Ti₅Ge₃ (titanium germanide) in P6₃/mcm, substitutional magnesium impurity at the titanium site (MgTi) (8-fold site), substituted fraction x = 1/20
functional: PET-OMat-S (machine-learned potential)
energy of substitution: 1.62 eV

rocksalt lanthanum arsenide in Fm3̄m, substitutional zirconium impurity at the lanthanum site (ZrLa), substituted fraction x = 1/27
functional: PET-MAD-S 1.6 (machine-learned potential)
energy of substitution: 1.36 eV

SnSb₂Se₂Te₂ in R3m, substitutional indium impurity at the tin site (InSn), substituted fraction x = 1/4
functional: LDA
remark: doubtful: it includes the strain energy of another functional's geometry
energy of substitution: -0.04 eV

GeSi₂N₄ in Pm, substitutional aluminum impurity at the germanium site (AlGe) (site 1 of 2), substituted fraction x = 1/4
functional: LDA
remark: doubtful: it includes the strain energy of another functional's geometry
energy of substitution: -1.00 eV

D023 HfAl3 in I4/mmm, Ta substituting for Hf, 1 in 10
functional: r2SCAN
energy of substitution: 0.68 eV

ScYSi₂O₇ in C2, substitutional iron impurity at the silicon site (FeSi), substituted fraction x = 1/6
functional: r²SCAN+rVV10
energy of substitution: 6.24 eV

KMn₂As₂ (potassium manganese arsenide) in I4/mmm, substitutional copper impurity at the manganese site (CuMn), substituted fraction x = 1/10
functional: PET-OMat-S (machine-learned potential)
energy of substitution: 0.21 eV

intermetallic ScAl in R3̄m, substitutional iron impurity at the aluminum site (FeAl), (111)-oriented, in-plane biaxial strain of +4.5%, 1 of 16 sites doped
functional: MACE-MPA-0 (machine-learned potential)
energy of substitution: 0.74 eV

Sb₄Se₃Te₃, substitutional sulfur impurity at the tellurium site (STe) (site 3 of 3) in a sheet, substituted fraction x = 1/6
functional: PBEsol
energy of substitution: -0.14 eV

Ga₂Te₅ (digallium pentatelluride) in I4/m, substitutional germanium impurity at the gallium site (GeGa), substituted fraction x = 1/8
functional: r2SCAN
energy of substitution: 1.42 eV

BaZrO₃ (barium zirconate) in I4/mcm, substitutional chlorine impurity at the oxygen site (ClO) (site 1 of 2), substituted fraction x = 1/18
functional: PBEsol
energy of substitution: 4.15 eV

Ca₂SiCO₆ in R32, substitutional lutetium impurity at the calcium site (LuCa), substituted fraction x = 1/8
functional: vdW-DF-cx
remark: doubtful: it includes the strain energy of another functional's geometry
energy of substitution: 1.08 eV

GaSe (gallium selenide), substitutional silicon impurity at the gallium site (SiGa) in a sheet, substituted fraction x = 1/18
functional: MACE-MPA-0+D3(BJ) (machine-learned potential)
energy of substitution: 0.76 eV

MoW₃S₂Se₆ in P3m1, substitutional iodine impurity at the sulfur site (IS) (next to 3 Mo), substituted fraction x = 1/6
functional: PBE+D3(BJ)
energy of substitution: 1.74 eV

cubic Laves phase Mo₂Zr, substitutional hafnium impurity at the zirconium site (HfZr), substituted fraction x = 1/8
functional: revTPSS
remark: doubtful: it includes the strain energy of another functional's geometry
energy of substitution: -0.09 eV

InAlSb₂ (indium aluminum antimonide) in I4̄2d, substitutional silicon impurity at the antimony site (SiSb), substituted fraction x = 1/16
functional: PBEsol
remark: doubtful
energy of substitution: 0.97 eV